[DFT (PBE)] cubic perovskite strontium hafnium oxide: GH = 99.89 GPa, Young's modulus (Voigt–Reuss–Hill average) = 248.9 GPa, elastic stiffness coefficient c11 = 341.1 GPa, elastic stiffness coefficient c12 = 74.45 GPa, elastic stiffness coefficient c44 = 82.23 GPa [measured: SrHfO3 (orthorhombic perovskite, Pnma): shear modulus = 87.9 GPa (ceramic, 298 K, 91% dense, ultrasonic pulse-echo), Young's modulus = 220 GPa (ceramic, 298 K, 91% dense, ultrasonic pulse-echo)]
[SevenNet-l3i5 (machine-learned potential)] TiTa2V5C4 (P3m1): GH = 77.27 GPa, Young's modulus (Voigt–Reuss–Hill average) = 205.4 GPa, elastic stiffness coefficient c11 = 315.8 GPa, elastic stiffness coefficient c12 = 132.0 GPa, elastic stiffness coefficient c13 = 145.4 GPa, elastic stiffness coefficient c33 = 325.8 GPa